Q: What does hybrid DFT (HSE06) give for Hf5Se4 (I4/m) (remark: doubtful)?
A: The mean density of states in a window of roughly ±0.2 eV centred on E_F is 0.269 states/eV per atom.

Q: What does hybrid DFT (HSE06) give for Pb3HgSnS5 (R3m)?
A: The formation energy per atom is -0.39 eV/atom.